Relaxed structures from a DFT study of the reaction O-H* + SnBr4 → O-SnBr3* + HBr (first ligand exchange) on hydroxylated monoclinic HfO2(-111), with 2.3 terminal OH and 2.3 bridging OH per nm²

They can include metastable forms, forms that only their symmetry keeps from distorting, and reference structures, such as a clean host or a free molecule. Many lattices were held, and may come from another functional. Learned potentials proposed many of the starting structures, and made any amorphous part.

A slab (4 Br, 12 H, 36 Hf, 78 O and 1 Sn atoms), relaxed in r2SCAN+rVV10 with the first 45 atoms held:
131
Lattice="11.8704 0 0 -4.9449 11.0328 0 0 0 27.5" pbc="T T F"
H 5.751 0.775 6.004
H 0.148 4.439 6
H 6.411 8.122 6.001
O 6.536 0.742 6.556
O 0.933 4.409 6.553
O 7.196 8.091 6.554
H 7.313 2.317 6.789
H 1.708 5.995 6.787
H -3.897 9.674 6.787
O 7.827 3.063 7.194
O 2.221 6.74 7.193
O -3.384 10.418 7.194
O 10.59 0.437 7.717
O 4.985 4.115 7.717
O -0.62 7.793 7.717
O 4.18 0.523 7.891
O -1.425 4.201 7.891
O 4.84 7.878 7.891
O 1.743 1.992 8.309
Hf 9.5 2.307 8.263
O 8.008 5.67 8.308
Hf 3.895 5.984 8.263
O 2.403 9.348 8.307
Hf -1.71 9.662 8.263
Hf 6.26 0.164 8.485
O 8.253 0.694 8.528
Hf 3.756 2.563 8.468
Hf 0.655 3.841 8.484
O 2.648 4.372 8.528
Hf -1.849 6.241 8.467
Hf 6.92 7.519 8.484
O -2.957 8.05 8.527
Hf 4.416 9.918 8.467
Hf 0.508 0.409 8.787
Hf 6.774 4.087 8.787
Hf 1.168 7.764 8.787
O 5.817 2.115 9.188
O 0.213 5.793 9.187
O 6.478 9.47 9.187
O -0.555 2.245 9.378
O 5.71 5.923 9.378
O 0.105 9.6 9.378
O 8.502 3.201 9.728
O 2.897 6.879 9.728
O -2.708 10.556 9.728
O 3.703 2.771 10.432
O -1.903 6.452 10.433
O 4.364 10.13 10.44
O 6.619 0.145 10.792
O 1.008 3.83 10.775
O 7.271 7.525 10.792
O 0.208 0.293 10.944
O 6.47 3.979 10.941
O 0.863 7.654 10.936
Hf 5.498 1.98 11.292
Hf -0.112 5.655 11.289
Hf 6.138 9.343 11.306
Hf -0.267 2.281 11.538
Hf 0.39 9.635 11.542
O 4.223 0.414 11.597
O -1.384 4.091 11.591
Hf 5.992 5.972 11.559
O 4.875 7.768 11.59
O 9.633 1.674 11.692
Hf 8.512 3.491 11.743
O 4.026 5.363 11.692
O -1.598 9.042 11.672
Hf -2.695 10.859 11.746
Hf 2.905 7.17 11.757
Hf 8.372 0.106 12.006
Hf 2.756 3.799 11.977
Hf -2.849 7.472 11.978
O 1.775 1.803 12.338
O 8.029 5.483 12.325
O 2.418 9.146 12.357
O 7.242 1.947 12.5
O 1.629 5.626 12.497
O -3.982 9.308 12.547
O 4.546 3.004 12.833
O -1.064 6.68 12.84
O 5.197 10.3 12.887
O -0.257 2.586 13.553
O 6.012 6.307 13.598
O 0.351 9.881 13.574
O 8.803 3.543 13.888
O 3.203 7.182 13.929
O -2.384 10.888 13.901
O 2.432 3.665 14.072
O -3.176 7.35 14.083
O 3.072 11.017 14.091
Hf 1.471 1.705 14.488
Hf 7.751 5.355 14.458
Hf 2.114 9.035 14.496
O 5.585 1.389 14.718
O -0.006 5.083 14.731
Hf -3.621 9.321 14.727
Hf 7.587 1.936 14.78
Hf 4.491 3.212 14.798
Hf 1.988 5.606 14.8
Hf -1.112 6.883 14.805
O 0.244 0.116 14.857
Hf 5.134 10.588 14.89
Hf -1.259 3.485 15.018
O 6.507 3.763 14.955
O 0.891 7.451 14.998
O 6.301 8.766 14.997
Hf -0.597 10.841 15.042
Hf 4.981 7.148 15.124
O 9.651 1.611 15.343
O 4.064 5.231 15.396
O -1.605 8.919 15.43
O -2.337 5.33 15.545
O 3.892 9.005 15.497
O 3.261 1.665 15.563
O 6.749 6.3 16.035
O 0.413 2.714 16.074
O 1.067 10.072 16.088
H 0.927 3.455 16.497
H 1.588 10.825 16.489
O 7.295 1.335 16.702
O 1.701 5.012 16.722
H 6.88 5.974 16.935
O -3.66 9.248 16.951
H -2.783 8.874 17.149
H 8.054 1.267 17.29
H 2.473 4.98 17.295
Br 5.575 10.863 17.731
Br 4.717 7.344 18.133
Sn 6.879 8.733 18.433
Br 8.324 6.659 18.845
Br 7.269 9.67 20.691

A slab (4 Br, 12 H, 36 Hf, 78 O and 1 Sn atoms), relaxed in r2SCAN+rVV10 with the first 45 atoms held:
131
Lattice="11.8704 0 0 -4.9449 11.0328 0 0 0 27.5" pbc="T T F"
H 5.751 0.775 6.004
H 0.148 4.439 6
H 6.411 8.122 6.001
O 6.536 0.742 6.556
O 0.933 4.409 6.553
O 7.196 8.091 6.554
H 7.313 2.317 6.789
H 1.708 5.995 6.787
H -3.897 9.674 6.787
O 7.827 3.063 7.194
O 2.221 6.74 7.193
O -3.384 10.418 7.194
O 10.59 0.437 7.717
O 4.985 4.115 7.717
O -0.62 7.793 7.717
O 4.18 0.523 7.891
O -1.425 4.201 7.891
O 4.84 7.878 7.891
O 1.743 1.992 8.309
Hf 9.5 2.307 8.263
O 8.008 5.67 8.308
Hf 3.895 5.984 8.263
O 2.403 9.348 8.307
Hf -1.71 9.662 8.263
Hf 6.26 0.164 8.485
O 8.253 0.694 8.528
Hf 3.756 2.563 8.468
Hf 0.655 3.841 8.484
O 2.648 4.372 8.528
Hf -1.849 6.241 8.467
Hf 6.92 7.519 8.484
O -2.957 8.05 8.527
Hf 4.416 9.918 8.467
Hf 0.508 0.409 8.787
Hf 6.774 4.087 8.787
Hf 1.168 7.764 8.787
O 5.817 2.115 9.188
O 0.213 5.793 9.187
O 6.478 9.47 9.187
O -0.555 2.245 9.378
O 5.71 5.923 9.378
O 0.105 9.6 9.378
O 8.502 3.201 9.728
O 2.897 6.879 9.728
O -2.708 10.556 9.728
O 3.711 2.782 10.428
O -1.914 6.438 10.429
O 4.369 10.132 10.444
O 6.628 0.151 10.799
O 1.003 3.825 10.776
O 7.269 7.52 10.79
O 6.476 3.988 10.94
O 0.858 7.652 10.93
O 0.205 0.294 10.953
Hf 5.505 1.985 11.29
Hf -0.112 5.644 11.281
Hf 6.139 9.345 11.302
Hf 0.391 9.639 11.528
O 4.224 0.42 11.572
Hf -0.272 2.287 11.597
O -1.384 4.088 11.602
Hf 5.992 5.971 11.557
O 4.874 7.763 11.593
O 9.633 1.666 11.711
O 4.031 5.366 11.704
Hf 2.895 7.164 11.744
O -1.6 9.046 11.67
Hf -2.697 10.872 11.735
Hf 8.523 3.49 11.756
Hf 8.371 0.104 12.017
Hf 2.75 3.798 11.971
Hf -2.847 7.476 11.96
O 1.78 1.81 12.324
O 8.025 5.48 12.349
O 2.424 9.135 12.34
O 7.251 1.968 12.502
O 1.619 5.617 12.484
O -3.985 9.31 12.544
O 4.552 3.012 12.82
O -1.063 6.683 12.816
O 5.21 10.252 12.916
O 0.373 9.909 13.544
O -0.269 2.567 13.611
O 6.041 6.356 13.619
O 8.815 3.575 13.946
O 3.161 7.15 13.906
O -2.36 10.906 13.878
O 2.436 3.655 14.062
O -3.196 7.379 14.063
O 3.039 11.018 14.073
Hf 1.446 1.708 14.478
Hf 7.775 5.373 14.469
Hf 2.103 9.05 14.472
O 5.612 1.413 14.667
Hf -3.507 9.327 14.699
O 0.262 0.046 14.844
Hf 7.61 1.953 14.79
Hf 4.495 3.198 14.78
O -0.025 5.069 14.769
Hf 1.943 5.57 14.815
Hf -1.087 6.909 14.77
Hf 5.142 10.627 14.897
O 6.507 3.814 15.006
O 0.908 7.447 14.998
Hf -0.563 10.881 15.019
Hf 4.863 7.083 15.057
O 9.668 1.535 15.214
Hf -1.299 3.51 15.225
O 4.075 5.21 15.342
O -1.525 8.947 15.323
O 6.363 8.681 15.364
O 3.922 9.002 15.388
O 3.286 1.66 15.547
O -2.345 5.462 15.49
O 0.499 2.671 16.061
O 1.082 10.088 16.066
O 6.749 6.348 16.253
H 1.62 10.832 16.478
H 0.977 3.356 16.586
O 7.29 1.289 16.672
O 1.748 5.005 16.736
O -3.507 9.163 16.846
H 6.602 5.623 16.881
H 7.98 1.462 17.328
H 2.507 5.031 17.325
H -2.69 8.914 17.295
Sn 6.59 8.344 17.448
Br 9.662 3.426 17.715
Br 5.607 10.678 17.837
Br 4.259 7.208 17.872
Br 7.651 7.407 19.486

A slab (4 Br, 12 H, 36 Hf, 78 O and 1 Sn atoms), relaxed in r2SCAN+rVV10 with the first 45 atoms held:
131
Lattice="11.8704 0 0 -4.9449 11.0328 0 0 0 27.5" pbc="T T F"
H 5.751 0.775 6.004
H 0.148 4.439 6
H 6.411 8.122 6.001
O 6.536 0.742 6.556
O 0.933 4.409 6.553
O 7.196 8.091 6.554
H 7.313 2.317 6.789
H 1.708 5.995 6.787
H -3.897 9.674 6.787
O 7.827 3.063 7.194
O 2.221 6.74 7.193
O -3.384 10.418 7.194
O 10.59 0.437 7.717
O 4.985 4.115 7.717
O -0.62 7.793 7.717
O 4.18 0.523 7.891
O -1.425 4.201 7.891
O 4.84 7.878 7.891
O 1.743 1.992 8.309
Hf 9.5 2.307 8.263
O 8.008 5.67 8.308
Hf 3.895 5.984 8.263
O 2.403 9.348 8.307
Hf -1.71 9.662 8.263
Hf 6.26 0.164 8.485
O 8.253 0.694 8.528
Hf 3.756 2.563 8.468
Hf 0.655 3.841 8.484
O 2.648 4.372 8.528
Hf -1.849 6.241 8.467
Hf 6.92 7.519 8.484
O -2.957 8.05 8.527
Hf 4.416 9.918 8.467
Hf 0.508 0.409 8.787
Hf 6.774 4.087 8.787
Hf 1.168 7.764 8.787
O 5.817 2.115 9.188
O 0.213 5.793 9.187
O 6.478 9.47 9.187
O -0.555 2.245 9.378
O 5.71 5.923 9.378
O 0.105 9.6 9.378
O 8.502 3.201 9.728
O 2.897 6.879 9.728
O -2.708 10.556 9.728
O 3.708 2.776 10.428
O -1.912 6.441 10.43
O 4.373 10.144 10.446
O 6.628 0.152 10.798
O 1.003 3.826 10.77
O 7.272 7.522 10.789
O 0.203 0.293 10.946
O 6.475 3.984 10.94
O 0.862 7.655 10.934
Hf 5.506 1.982 11.29
Hf -0.113 5.648 11.281
Hf 6.136 9.345 11.308
Hf 0.392 9.639 11.532
O 4.222 0.418 11.57
Hf -0.274 2.283 11.563
O -1.386 4.09 11.599
Hf 5.998 5.968 11.551
O 4.873 7.767 11.577
O 9.633 1.675 11.718
O 4.029 5.363 11.698
Hf 2.902 7.168 11.748
O -1.598 9.043 11.682
Hf -2.695 10.867 11.735
Hf 8.512 3.507 11.768
Hf 8.377 0.107 12.021
Hf 2.752 3.796 11.967
Hf -2.852 7.462 11.971
O 1.762 1.806 12.326
O 2.432 9.147 12.344
O 8.02 5.486 12.367
O 7.247 1.964 12.507
O 1.62 5.615 12.484
O -3.985 9.308 12.545
O 4.541 2.995 12.823
O -1.063 6.677 12.822
O 5.217 10.268 12.929
O 0.391 9.93 13.546
O -0.279 2.581 13.588
O 6.015 6.351 13.583
O 8.814 3.56 13.95
O 3.159 7.166 13.899
O -2.358 10.916 13.877
O 8.022 0.002 14.094
O 2.417 3.65 14.055
O -3.175 7.377 14.077
Hf 1.465 1.713 14.481
Hf 2.116 9.043 14.476
Hf 7.705 5.421 14.561
O 5.614 1.41 14.706
O -0.025 5.074 14.736
Hf -3.526 9.338 14.691
Hf 7.605 1.953 14.788
Hf 4.493 3.203 14.784
Hf 1.959 5.589 14.781
Hf -1.101 6.898 14.776
O 0.268 0.089 14.851
Hf 5.155 10.615 14.927
O 6.497 3.793 14.973
O 0.896 7.45 14.989
Hf -0.564 10.871 15.023
Hf -1.275 3.497 15.1
Hf 4.908 7.082 15.071
O 4.05 5.208 15.302
O 6.355 8.76 15.277
O -1.515 8.949 15.318
O 9.673 1.574 15.368
O 3.921 8.998 15.409
O 3.276 1.663 15.554
O -2.345 5.414 15.557
O 0.46 2.691 16.074
O 6.718 6.396 16.118
O 1.087 10.084 16.076
H 0.972 3.427 16.508
H 1.613 10.832 16.48
O 7.304 1.34 16.704
O 1.717 4.989 16.704
O -3.497 9.061 16.822
H -2.651 8.819 17.216
H 8.06 1.307 17.298
H 2.481 5.014 17.289
Sn 6.689 8.041 17.367
Br 4.283 7.134 17.908
Br 5.709 10.445 17.888
Br 9.969 3.58 18.085
H 9.127 4.743 18.144
Br 7.899 7.057 19.337

A slab (4 Br, 12 H, 36 Hf, 78 O and 1 Sn atoms), relaxed in r2SCAN+rVV10 with the first 45 atoms held:
131
Lattice="11.8704 0 0 -4.9449 11.0328 0 0 0 27.5" pbc="T T F"
H 5.751 0.775 6.004
H 0.148 4.439 6
H 6.411 8.122 6.001
O 6.536 0.742 6.556
O 0.933 4.409 6.553
O 7.196 8.091 6.554
H 7.313 2.317 6.789
H 1.708 5.995 6.787
H -3.897 9.674 6.787
O 7.827 3.063 7.194
O 2.221 6.74 7.193
O -3.384 10.418 7.194
O 10.59 0.437 7.717
O 4.985 4.115 7.717
O -0.62 7.793 7.717
O 4.18 0.523 7.891
O -1.425 4.201 7.891
O 4.84 7.878 7.891
O 1.743 1.992 8.309
Hf 9.5 2.307 8.263
O 8.008 5.67 8.308
Hf 3.895 5.984 8.263
O 2.403 9.348 8.307
Hf -1.71 9.662 8.263
Hf 6.26 0.164 8.485
O 8.253 0.694 8.528
Hf 3.756 2.563 8.468
Hf 0.655 3.841 8.484
O 2.648 4.372 8.528
Hf -1.849 6.241 8.467
Hf 6.92 7.519 8.484
O -2.957 8.05 8.527
Hf 4.416 9.918 8.467
Hf 0.508 0.409 8.787
Hf 6.774 4.087 8.787
Hf 1.168 7.764 8.787
O 5.817 2.115 9.188
O 0.213 5.793 9.187
O 6.478 9.47 9.187
O -0.555 2.245 9.378
O 5.71 5.923 9.378
O 0.105 9.6 9.378
O 8.502 3.201 9.728
O 2.897 6.879 9.728
O -2.708 10.556 9.728
O 3.699 2.773 10.437
O -1.905 6.432 10.43
O 4.359 10.115 10.436
O 6.609 0.151 10.787
O 1.011 3.828 10.788
O 7.268 7.517 10.789
O 0.205 0.295 10.938
O 6.469 3.98 10.944
O 0.863 7.649 10.933
Hf 5.489 1.99 11.304
Hf -0.102 5.648 11.287
Hf 6.141 9.336 11.288
Hf 0.386 9.632 11.536
O 4.221 0.414 11.602
Hf -0.27 2.283 11.553
O -1.378 4.089 11.616
Hf 5.992 5.964 11.579
O 4.882 7.769 11.616
O 9.625 1.676 11.672
Hf 8.512 3.487 11.748
O 4.028 5.364 11.701
O -1.604 9.041 11.662
Hf -2.696 10.868 11.739
Hf 2.908 7.173 11.756
Hf 8.354 0.118 11.982
Hf 2.764 3.789 12.001
Hf -2.846 7.465 11.96
O 1.755 1.801 12.347
O 8.038 5.47 12.335
O 2.415 9.149 12.343
O 7.239 1.955 12.503
O 1.642 5.628 12.506
O -3.986 9.311 12.53
O -1.048 6.695 12.814
O 4.539 2.993 12.857
O 5.214 10.344 12.853
O -0.3 2.527 13.588
O 6.028 6.274 13.619
O 0.342 9.859 13.565
O 8.8 3.527 13.921
O 3.203 7.224 13.941
O -2.415 10.883 13.882
O 3.064 11.02 14.049
O 2.403 3.628 14.091
O -3.18 7.346 14.053
Hf 1.45 1.689 14.508
Hf 7.749 5.346 14.467
Hf 2.107 9.049 14.497
O 5.585 1.372 14.719
O -0.007 5.062 14.711
Hf -3.618 9.301 14.679
Hf 7.584 1.913 14.809
Hf 1.991 5.594 14.795
Hf -1.092 6.898 14.77
Hf 5.141 10.585 14.814
Hf 4.476 3.19 14.851
O 6.279 8.734 14.875
O 0.257 0.072 15.021
O 6.513 3.756 14.999
O 0.903 7.441 14.997
Hf -0.609 10.826 15.035
Hf -1.274 3.483 15.065
Hf 4.952 7.173 15.118
O 4.077 5.216 15.265
O 9.661 1.55 15.369
O -1.629 8.939 15.424
O -2.314 5.396 15.488
O 3.902 9.079 15.514
O 3.237 1.614 15.565
O 0.409 2.714 16.097
O 1.035 10.037 16.075
O 6.776 6.278 16.164
H 0.936 3.461 16.5
H 1.58 10.794 16.477
O 7.28 1.128 16.662
O 1.716 4.981 16.701
H 7.51 7.738 16.719
O 8.01 8.596 16.799
H -3.009 8.406 17.215
H 7.976 1.2 17.321
H 2.467 4.998 17.304
Br 4.814 3.341 17.919
Br 8.546 3.797 17.908
Sn 6.422 5.292 17.868
Br 4.354 7.064 17.859
Br 7.167 6.399 19.965

A slab (4 Br, 12 H, 36 Hf, 78 O and 1 Sn atoms), relaxed in r2SCAN+rVV10 with the first 45 atoms held:
131
Lattice="11.8704 0 0 -4.9449 11.0328 0 0 0 27.5" pbc="T T F"
H 5.751 0.775 6.004
H 0.148 4.439 6
H 6.411 8.122 6.001
O 6.536 0.742 6.556
O 0.933 4.409 6.553
O 7.196 8.091 6.554
H 7.313 2.317 6.789
H 1.708 5.995 6.787
H -3.897 9.674 6.787
O 7.827 3.063 7.194
O 2.221 6.74 7.193
O -3.384 10.418 7.194
O 10.59 0.437 7.717
O 4.985 4.115 7.717
O -0.62 7.793 7.717
O 4.18 0.523 7.891
O -1.425 4.201 7.891
O 4.84 7.878 7.891
O 1.743 1.992 8.309
Hf 9.5 2.307 8.263
O 8.008 5.67 8.308
Hf 3.895 5.984 8.263
O 2.403 9.348 8.307
Hf -1.71 9.662 8.263
Hf 6.26 0.164 8.485
O 8.253 0.694 8.528
Hf 3.756 2.563 8.468
Hf 0.655 3.841 8.484
O 2.648 4.372 8.528
Hf -1.849 6.241 8.467
Hf 6.92 7.519 8.484
O -2.957 8.05 8.527
Hf 4.416 9.918 8.467
Hf 0.508 0.409 8.787
Hf 6.774 4.087 8.787
Hf 1.168 7.764 8.787
O 5.817 2.115 9.188
O 0.213 5.793 9.187
O 6.478 9.47 9.187
O -0.555 2.245 9.378
O 5.71 5.923 9.378
O 0.105 9.6 9.378
O 8.502 3.201 9.728
O 2.897 6.879 9.728
O -2.708 10.556 9.728
O 3.693 2.754 10.434
O -1.907 6.448 10.444
O 4.369 10.111 10.426
O 6.605 0.163 10.781
O 1.001 3.833 10.789
O 7.277 7.504 10.794
O 0.203 0.29 10.935
O 6.468 3.974 10.937
O 0.863 7.653 10.945
Hf 5.48 1.978 11.284
Hf -0.119 5.67 11.311
Hf 6.169 9.324 11.29
Hf -0.27 2.275 11.533
O 4.224 0.408 11.624
O -1.383 4.095 11.615
Hf 5.991 5.962 11.561
O 4.884 7.768 11.626
Hf 0.381 9.638 11.577
O 9.612 1.691 11.651
Hf 8.511 3.513 11.739
O 4.012 5.355 11.669
Hf 2.905 7.16 11.744
O -1.583 9.033 11.681
Hf -2.696 10.841 11.763
Hf 8.369 0.12 11.936
Hf 2.745 3.794 11.979
Hf -2.838 7.464 12.012
O 1.756 1.785 12.342
O 2.452 9.159 12.297
O 8.011 5.476 12.351
O 7.225 1.955 12.521
O 1.628 5.637 12.516
O -3.96 9.297 12.515
O 4.552 2.993 12.835
O 5.222 10.381 12.808
O -1.046 6.685 12.885
O -0.316 2.503 13.561
O 5.942 6.2 13.596
O 0.405 9.875 13.613
O 8.784 3.516 13.877
O 3.128 7.222 13.941
O 2.383 3.654 14.038
O -2.4 10.885 13.956
O 3.083 11.022 14.027
O -3.217 7.283 14.101
Hf 2.173 9.089 14.413
Hf 1.454 1.681 14.499
Hf 7.68 5.354 14.503
Hf 7.585 1.934 14.686
O -0.011 5.078 14.746
O 6.252 8.73 14.711
O 5.619 1.346 14.841
Hf 4.486 3.21 14.792
Hf 2.005 5.558 14.827
Hf -3.61 9.258 14.817
Hf 5.19 10.584 14.763
Hf -1.182 6.837 14.889
O 0.246 0.074 15.002
Hf -1.27 3.463 15.025
O 6.519 3.726 15.035
Hf 4.971 7.174 15.097
O -1.518 8.84 15.225
Hf -0.661 10.838 15.171
O 4.059 5.194 15.298
O 9.584 1.582 15.409
O 0.984 7.467 15.363
O 3.247 1.738 15.485
O 3.949 9.105 15.474
O 9.475 5.266 15.55
O 0.365 2.675 16.066
O 6.652 6.381 16.097
O 1.205 9.96 16.123
H 0.917 3.417 16.484
H 7.187 7.116 16.517
O 1.714 4.762 16.675
O 7.975 8.604 16.7
H 6.828 0.351 16.762
O 7.341 1.209 16.792
H 8.169 1.041 17.259
H 2.436 4.773 17.311
H -3.188 8.744 17.343
Sn 1.049 8.403 17.38
Br 3.383 7.221 17.736
Br -1.427 10.693 17.705
Br -0.849 6.831 17.89
Br 1.44 9.554 19.566

A slab (4 Br, 12 H, 36 Hf, 78 O and 1 Sn atoms), relaxed in r2SCAN+rVV10 with the first 45 atoms held:
131
Lattice="11.8704 0 0 -4.9449 11.0328 0 0 0 27.5" pbc="T T F"
H 5.751 0.775 6.004
H 0.148 4.439 6
H 6.411 8.122 6.001
O 6.536 0.742 6.556
O 0.933 4.409 6.553
O 7.196 8.091 6.554
H 7.313 2.317 6.789
H 1.708 5.995 6.787
H -3.897 9.674 6.787
O 7.827 3.063 7.194
O 2.221 6.74 7.193
O -3.384 10.418 7.194
O 10.59 0.437 7.717
O 4.985 4.115 7.717
O -0.62 7.793 7.717
O 4.18 0.523 7.891
O -1.425 4.201 7.891
O 4.84 7.878 7.891
O 1.743 1.992 8.309
Hf 9.5 2.307 8.263
O 8.008 5.67 8.308
Hf 3.895 5.984 8.263
O 2.403 9.348 8.307
Hf -1.71 9.662 8.263
Hf 6.26 0.164 8.485
O 8.253 0.694 8.528
Hf 3.756 2.563 8.468
Hf 0.655 3.841 8.484
O 2.648 4.372 8.528
Hf -1.849 6.241 8.467
Hf 6.92 7.519 8.484
O -2.957 8.05 8.527
Hf 4.416 9.918 8.467
Hf 0.508 0.409 8.787
Hf 6.774 4.087 8.787
Hf 1.168 7.764 8.787
O 5.817 2.115 9.188
O 0.213 5.793 9.187
O 6.478 9.47 9.187
O -0.555 2.245 9.378
O 5.71 5.923 9.378
O 0.105 9.6 9.378
O 8.502 3.201 9.728
O 2.897 6.879 9.728
O -2.708 10.556 9.728
O 3.698 2.774 10.438
O -1.905 6.434 10.432
O 4.359 10.112 10.435
O 6.607 0.151 10.785
O 1.01 3.829 10.789
O 7.27 7.517 10.792
O 0.207 0.294 10.938
O 6.468 3.979 10.943
O 0.861 7.648 10.935
Hf 5.487 1.99 11.304
Hf -0.104 5.649 11.291
Hf 6.143 9.335 11.288
Hf 0.386 9.631 11.535
O 4.219 0.415 11.6
Hf -0.27 2.283 11.554
O -1.377 4.088 11.622
Hf 5.992 5.963 11.578
O 4.884 7.769 11.619
O 9.625 1.675 11.665
Hf 8.512 3.484 11.747
O 4.027 5.364 11.699
O -1.604 9.042 11.668
Hf -2.696 10.87 11.738
Hf 2.908 7.172 11.756
Hf 8.353 0.119 11.978
Hf 2.763 3.789 12.003
Hf -2.845 7.462 11.967
O 1.754 1.804 12.347
O 8.04 5.468 12.331
O 2.419 9.148 12.34
O 7.237 1.953 12.5
O 1.642 5.628 12.508
O -3.984 9.312 12.536
O -1.054 6.691 12.823
O 5.222 10.355 12.846
O 4.539 2.994 12.858
O -0.304 2.51 13.593
O 6.025 6.262 13.617
O 0.355 9.876 13.558
O 8.8 3.516 13.917
O 3.204 7.225 13.942
O -2.429 10.895 13.882
O 3.067 11.02 14.044
O 2.402 3.626 14.094
O -3.197 7.335 14.064
Hf 1.449 1.688 14.514
Hf 7.752 5.337 14.461
Hf 2.105 9.05 14.496
O 5.585 1.373 14.717
O -0.005 5.056 14.717
Hf -3.609 9.3 14.678
Hf 7.583 1.909 14.809
Hf 1.988 5.594 14.798
Hf -1.1 6.897 14.782
Hf 5.14 10.585 14.805
Hf 4.477 3.19 14.853
O 6.272 8.734 14.855
O 6.514 3.753 15.005
O 0.902 7.44 14.992
Hf -0.611 10.824 15.03
O 0.264 0.06 15.072
Hf -1.275 3.48 15.069
Hf 4.954 7.171 15.109
O 4.077 5.217 15.269
O 9.66 1.545 15.375
O -1.619 8.936 15.353
O -2.315 5.38 15.482
O 3.902 9.085 15.513
O 3.238 1.614 15.568
O 0.408 2.713 16.105
O 1.031 10.037 16.071
O 6.796 6.275 16.159
H 0.934 3.463 16.504
H 1.574 10.793 16.477
O 7.276 1.126 16.663
O 1.721 4.981 16.705
H 7.578 7.694 16.691
O -3.833 8.568 16.847
H 7.972 1.201 17.321
H 2.475 4.991 17.304
H 7.435 9.057 17.422
Br 4.826 3.359 17.923
Br 8.571 3.786 17.913
Sn 6.458 5.287 17.865
Br 4.399 7.097 17.853
Br 7.159 6.372 19.988

A slab (4 Br, 12 H, 36 Hf, 78 O and 1 Sn atoms), relaxed in r2SCAN+rVV10 with the first 45 atoms held:
131
Lattice="11.8704 0 0 -4.9449 11.0328 0 0 0 27.5" pbc="T T F"
H 5.751 0.775 6.004
H 0.148 4.439 6
H 6.411 8.122 6.001
O 6.536 0.742 6.556
O 0.933 4.409 6.553
O 7.196 8.091 6.554
H 7.313 2.317 6.789
H 1.708 5.995 6.787
H -3.897 9.674 6.787
O 7.827 3.063 7.194
O 2.221 6.74 7.193
O -3.384 10.418 7.194
O 10.59 0.437 7.717
O 4.985 4.115 7.717
O -0.62 7.793 7.717
O 4.18 0.523 7.891
O -1.425 4.201 7.891
O 4.84 7.878 7.891
O 1.743 1.992 8.309
Hf 9.5 2.307 8.263
O 8.008 5.67 8.308
Hf 3.895 5.984 8.263
O 2.403 9.348 8.307
Hf -1.71 9.662 8.263
Hf 6.26 0.164 8.485
O 8.253 0.694 8.528
Hf 3.756 2.563 8.468
Hf 0.655 3.841 8.484
O 2.648 4.372 8.528
Hf -1.849 6.241 8.467
Hf 6.92 7.519 8.484
O -2.957 8.05 8.527
Hf 4.416 9.918 8.467
Hf 0.508 0.409 8.787
Hf 6.774 4.087 8.787
Hf 1.168 7.764 8.787
O 5.817 2.116 9.188
O 0.213 5.793 9.187
O 6.478 9.47 9.187
O -0.556 2.245 9.378
O 5.71 5.923 9.378
O 0.104 9.6 9.378
O 8.502 3.201 9.728
O 2.897 6.879 9.728
O -2.708 10.556 9.728
O 3.699 2.773 10.438
O -1.905 6.431 10.43
O 4.359 10.115 10.436
O 6.608 0.151 10.787
O 1.011 3.828 10.788
O 7.269 7.516 10.789
O 0.205 0.295 10.938
O 6.469 3.98 10.944
O 0.863 7.649 10.933
Hf 5.489 1.989 11.304
Hf -0.102 5.648 11.287
Hf 6.141 9.336 11.288
Hf 0.386 9.631 11.536
O 4.221 0.414 11.601
Hf -0.27 2.282 11.553
O -1.378 4.089 11.615
Hf 5.992 5.964 11.579
O 4.882 7.768 11.614
O 9.625 1.676 11.672
Hf 8.512 3.486 11.748
O 4.027 5.364 11.7
O -1.604 9.041 11.66
Hf -2.696 10.867 11.738
Hf 2.908 7.173 11.756
Hf 8.354 0.118 11.982
Hf 2.764 3.789 12.001
Hf -2.846 7.465 11.96
O 1.755 1.801 12.347
O 8.038 5.47 12.334
O 2.415 9.149 12.343
O 7.239 1.954 12.503
O 1.642 5.628 12.506
O -3.986 9.312 12.529
O -1.048 6.696 12.814
O 4.539 2.993 12.857
O 5.215 10.345 12.853
O -0.301 2.527 13.589
O 6.028 6.274 13.619
O 0.342 9.859 13.565
O 8.801 3.526 13.921
O 3.203 7.224 13.942
O -2.415 10.883 13.882
O 3.064 11.019 14.049
O 2.403 3.628 14.091
O -3.18 7.346 14.052
Hf 1.45 1.689 14.508
Hf 7.749 5.346 14.466
Hf 2.107 9.049 14.497
O 5.586 1.372 14.719
O -0.007 5.062 14.711
Hf -3.618 9.301 14.678
Hf 7.584 1.912 14.809
Hf 1.99 5.594 14.794
Hf -1.092 6.898 14.769
Hf 5.141 10.584 14.814
Hf 4.476 3.19 14.851
O 6.28 8.733 14.875
O 0.256 0.072 15.02
O 6.513 3.756 14.998
O 0.903 7.44 14.996
Hf -0.609 10.826 15.034
Hf -1.274 3.482 15.067
Hf 4.952 7.172 15.118
O 4.077 5.216 15.266
O 9.661 1.549 15.368
O -1.629 8.939 15.422
O -2.314 5.397 15.486
O 3.902 9.077 15.516
O 3.237 1.613 15.564
O 0.41 2.714 16.097
O 1.034 10.036 16.075
O 6.777 6.277 16.164
H 0.937 3.461 16.501
H 1.579 10.794 16.476
O 7.281 1.126 16.662
O 1.715 4.98 16.7
H 7.511 7.737 16.719
O 8.011 8.595 16.8
H -3.007 8.405 17.214
H 7.978 1.196 17.319
H 2.466 4.996 17.304
Br 4.819 3.335 17.915
Br 8.553 3.794 17.9
Sn 6.425 5.287 17.866
Br 4.359 7.06 17.863
Br 7.171 6.378 19.972
